- Ir(111) with 1.0 Br/nm² on the terrace, etch step *Ir + *Br → IrBr(g) (the Ir is an adatom, and takes Br from the terrace), 1.02 nm² surface cell: transition-state theory on rev-vdW-DF2//r2SCAN+rVV10 (remark: not checked against measurements; its electronic state is in doubt; the products lie above the transition state) log10[k(25 °C)/s⁻¹] for crossing the barrier 10.9, log10[k(250 °C)/s⁻¹] for crossing the barrier 11.6, log10[k(600 °C)/s⁻¹] for crossing the barrier 12.0
- HF attack on cluster-modeled low-k organosilicate (Si(CH3)3-OSiH3) in water with Si-O bond rupture, 1 M etchant, 3 more waters treated explicitly, associative channel: DLPNO-CCSD(T)/CBS//B3LYP-D4 plus ωB97M-V/SMD solvation (remark: this method missed its lab check) Gibbs free energy of activation ΔG‡ at 25 °C for the greatest climb from the reactants or any previously reached minimum 120.6 kJ mol⁻¹, log10 of the per-bond transition state theory rate in s⁻¹ at 25 °C in 1 M etchant -8.3
- polar dissociation of an isolated C2F5Br molecule to CF2Br⁺ and CF3⁻ by electron impact, parent molecule: bromopentafluoroethane: PBE0-D3(BJ)//ωB97X-D3(BJ) (remark: not checked against measurements) thermochemical onset at 0 K 10.59 eV
- a-In–Ga–Zn–O with cation ratio In:Ga:Zn = 2:1:1, O atom (bonded to 1 In and 2 Ga; 3.19 Å from the defect) at interstitial H (charge -1; as H on metal; nearest metals Zn at 1.6 Å, In at 1.8 Å, In at 3.2 Å, In at 3.4 Å and Ga at 3.5 Å): r2SCAN (remark: such values missed their lab check; a learned potential made the glass; usually not the lowest form at this charge; includes a lasting rearrangement of the glass) electric quadrupole coupling constant C_Q of the O-17 nucleus 4.45 MHz, electric-field-gradient (EFG) asymmetry η 0.67